First-principles data

compound; symmetry; functional; result
beryllium dibromide; P3121; r²SCAN; "computed widest gap near the Fermi level 5.757 eV; computed gap between filled and empty levels 5.757 eV"
Eu1 Lu1 Se8 V2; I-4m2; SevenNet-0 (machine-learned potential); volume 29.2 Å³ per atom